Calculated properties

When the (Mg_Hf–W_Hf) defect complex in m-hafnium(IV) oxide (-1 charge state, S = 1/2, symmetry close to C1) is calculated with DD-PBE0 on HSE06 geometries, the net unpaired spin on all hafnium atoms combined is 0.03 electrons, the net unpaired spin on all magnesium atoms combined is 0.00 electrons, the net unpaired spin on all oxygen atoms combined is 0.21 electrons and the net unpaired spin on all tungsten atoms combined is 0.75 electrons.